Task: estimate the HSE06 hybrid DFT result for the (010) surface of V5Ir (Cmmm) (12.5 Å film).
Answer: computed energy gap 0.00 eV

Q: What does HSE06 hybrid DFT give for the (101) surface of InSb (P42/mnm) (12.0 Å film)?
A: The computed energy gap is 1.16 eV.
In experiments on bulk InSb (zincblende, F-43m), the band gap is 0.17 eV (300 K).